| compound | method | remark | dielectric constant κ (static) |
|---|---|---|---|
| amorphous Ge35Sb26Se39 | r2SCAN | a learned potential made the glass | 28.2 |
| a-Al–Ge–Nb–O (27.6 at.% Al, 5.6 at.% Ge, 4.1 at.% Nb and 62.8 at.% O) | r2SCAN | a learned potential made the glass | 9.36 |